1. bilayer of H-WSTe (S-W-Te from the bottom) on MoSe2 midway between AbA BcB and AbA CaC stacking, site letters run upward, cations lowercase and anions uppercase, layers constrained to equal in-plane lattice constants: HSE06-D3(BJ) on r²SCAN+rVV10 geometries (remark: not checked against measurements; sensitive to the layer spacing, which this method didn't relax) energy relative to AbA BcB stacking 34.37 meV per unit cell